Computed values

We ran DFT (r2SCAN) on Ni2Fe2Co2Pd intermetallic (space group Pm) and found that its theoretical bandgap is 0.0 eV.

We ran evGW0@PBEsol on Sr3CoC3P2N (space group Pm) and found that its theoretical bandgap is 1.3 eV.

When Np2Pd2In intermetallic (space group P4/mbm) is calculated with hybrid DFT (HSE06) (remark: not the ground state), the theoretical bandgap is 0.0 eV.

We ran HISS on germanium disulfide (space group Fdd2) and found that its theoretical bandgap is 4.1 eV. Experimentally, GeS2 (phase not stated) has a band gap of 3.4 eV.

When a (010) slab of rubidium lithium iodide (Rb3Li2I5) (space group Immm) (6.1 Å film) is calculated with hybrid DFT (HSE06), the theoretical bandgap is 4.5 eV.

When Pt10CdSbSi2 (space group I4/mmm) is calculated with hybrid DFT (HSE06), the theoretical bandgap is 0.0 eV.

We ran DFT (r2SCAN) on a (010) slab of Ga2AlPAs2 (space group Imm2) (5.9 Å film) and found that its theoretical bandgap is 0.7 eV.

When La3LuCo2Sn5 intermetallic (space group Cm) is calculated with hybrid DFT (HSE06), the theoretical bandgap is 0.0 eV.

When a (11-20) film of Sr2AsI (about 9 Å thick (on the ordered crystal's own axes), with Sb for the outermost As) is calculated with GW (G0W0@r²SCAN), the theoretical bandgap is 2.4 eV.

When TaNb11 (space group Immm) is calculated with hybrid DFT (HSE06), the theoretical bandgap is 0.0 eV.

We ran hybrid DFT (HSE06) on the (010) surface of CaAl2O4 (space group P21/m) (9.4 Å film) and found that its theoretical bandgap is 5.3 eV.

When SrScP (space group P4/nmm) is calculated with DFT (PBEsol), the theoretical bandgap is 0.0 eV.

When a (100) slab of palladium telluride (PdTe5) (space group P2/m) (15.3 Å film) is calculated with hybrid DFT (HSE06), the theoretical bandgap is 0.0 eV.

We ran DFT (r2SCAN) on a (010) slab of CaPdCd intermetallic (space group Pnma) (8.6 Å film) and found that its theoretical bandgap is 0.0 eV.

When calcium iridium gallium silicide (Ca2Ir2GaSi) (space group P4mm) is calculated with GAM, the theoretical bandgap is 0.0 eV.

We ran DFT (PBEsol) on a (11-20) thin film of KNaGe2As2 (about 8 Å thick, with Li for the outermost Na) (remark: doubtful: the cells may differ in a second way, such as a distortion that only some of them made, so their differences needn't come from the stated change) and found that its theoretical bandgap is 0.7 eV.